Computed values

formula & case & method & remark & result \\
\hline
near-interface regular Si–O bond, a-SiO2 on a-InGaZnO4 & 0.1 Å into the amorphous InGaZnO4 from interface 2, total charge 0, reaction: Si-O + HF → Si-F + H-O & DFT (r2SCAN) & one path at one site in one model; may include a change elsewhere in the stack; not checked against measurements & forward barrier 1.45 eV; reverse barrier 1.20 eV; reaction energy (final less initial state) 0.25 eV \\
O vacancy in the vicinity of the a-In3GaZn2O8/a-HfO2 interface & 1.4 Å into the amorphous HfO2 from interface 2, total charge 0, reaction: the O vacancy + H2 → 2 H on its cations & HISS & one path at one site in one model; not checked against measurements & forward barrier 0.23 eV; reverse barrier 1.47 eV; reaction energy (final less initial state) -1.23 eV \\
regular Si-Si bond near the SiO2/Si0.75Ge0.25(001) interface with Si0.75Ge0.25 strained to Si & 1.6 Å into the Si0.75Ge0.25 from interface 1, total charge 0, reaction: Si-Si + H2 → Si-H + H-Si & HISS & one path at one site in one model; the reactants have a lower arrangement; not checked against measurements & forward barrier 1.87 eV; reaction energy (final less initial state) -0.05 eV \\
SiO2 layer on Si0.5Ge0.5(001) strained to match silicon in-plane & Si dangling bond (backed by two Si and one Ge, a model of the Pb1 centre) near the interface, 1.0 Å into the Si0.5Ge0.5 from interface 1, total charge +1, reaction: Si-H + H on an anion → bare Si + H2 & DFT (r2SCAN) & one path at one site in one model; the reactants have a lower arrangement; a lower spin state wasn't relaxed; the same calculation in HSE06 missed its lab check & forward barrier 0.22 eV \\